- InGaZnO₄ (amorphous), O atom (neighbours Ga at 1.86 Å (which has 4 O), Zn at 1.97 Å (3 O), In at 2.06 Å (5 O); 2.23 Å from the defect) at an O vacancy (charge 0; the missing O was bonded to 2 Ga and 1 Zn; nearest metals In at 2.1 Å, Zn at 2.1 Å, Ga at 2.2 Å, Ga at 2.9 Å and In at 3.2 Å): r2SCAN ΔSCF (remark: not checked against measurements; a learned potential made the glass) core-level O 1s binding-energy shift (relative to its element's mean in the defect-free film) 0.13 eV